Simulation summary

| Formula | System | Theory | Remark | Energy of the saddle point relative to the starting site, without zero-point energy [eV] |
|---|---|---|---|---|
| inward diffusion of B at the N-terminated ε-TaN(10-11) surface | 1.2 B atoms/nm², from its most stable site on the surface to that up to 2.15 Å deep | r2SCAN+rVV10 on rescaled rev-vdW-DF2 geometries | not checked against measurements; a lower route may have been missed; the saddle leads to a state with a displaced host atom; not the effective barrier, as the route passes a lower minimum that would trap the atom | 2.72 |